DFT results

α-cristobalite SiO2(101) slab with single (Q3) silanols at a coverage of 4.9 nm⁻², Cu atom (in CuH3N2; bonded to N, and to O of the surface) of the adsorbed product of the step O-Cu(hfac)* + N2H4 → O-Cu(NHNH2)* + Hhfac (earlier: Cu(hfac)2 binds at O-H and loses hfac as Hhfac), adsorbed at an areal density of 0.61/nm²; r²SCAN+rVV10 (remark: the product may have lower forms); copper–nitrogen bond length: 1.80 Å; Cu–O bond length to the surface: 1.82 Å; z − z(top heavy atom of the adsorbate-free surface): 0.7 Å